Calculated properties

calciotantite (CaTa4O11), zirconium-on-tantalum substitution by the study of a defect (r2SCAN, against HSE06's band edges) => dopant formation energy ΔE_f at E_F = E_VBM + E_g/2 0.45 eV
FeCoB(113) surface (space group Fmmm) by DFT (r2SCAN) => work function φ 4.73 eV